Computed values

Formula	System	Theory	Remark	Mean optical dielectric constant
polar orthorhombic (space group No. 29) Hf$_{0.5}$Zr$_{0.5}$O$_2$ co-substituted with Al (12.5% of cation sites) and Ti (6.25% of cation sites) plus compensating O-site vacancies (3.12% of O sites)	cell and ions relaxed to zero stress, single Hf$_{13}$Zr$_{13}$Al$_4$Ti$_2$O$_{62}$ SQS cell	r2SCAN+rVV10	not checked against measurements; a more distorted form of the stress-free polar phase is lower	4.72
Hf$_{0.5}$Zr$_{0.5}$O$_2$ in the monoclinic P21/c phase with cation-site fractions of 3.12% Y and 3.12% Ga and a compensating O-site vacancy fraction of 1.56%	cell and ions relaxed to zero stress, single Hf$_{15}$Zr$_{15}$YGaO$_{63}$ SQS cell	HSE06	not checked against measurements	4.32